Simulation summary

Formula  Space group  Theory  net spin moment [μB per atom]
lead manganite (PbMnO<sub>3</sub>)  Fd-3m, #227  r2SCAN+U+rVV10  0.55
Ba1 Cu3 O5 Sb1  P4/nmm, #129  r2SCAN  0.00
Mn2GaSn  P4/mmm  r2SCAN  0.00
MgBe4Se5  P21  r2SCAN+rVV10  0.00
B3 W3 Zr2  P-3m1, #164  r2SCAN  0.00
Y4As2Se3  P63/mmc  r2SCAN+rVV10  0.00
Ca1 Mn1 O6 Y1 Zr1  Cc, #9  r2SCAN  0.40
Sc2 Te5 V1  C2/c, #15  r2SCAN+rVV10  0.00